DFT results

We ran the study of a defect in HSE06 (with r2SCAN's lattice and size correction) on interstitial Co in Y2Si2O7 (P21/m) and found that its EC − ED (HSE06) is 1.74 eV, its HSE06 defect acceptor level above the VBM is 5.72 eV and its HSE06 trap depth of the deepest defect level, relative to the nearest band edge is 3.37 eV.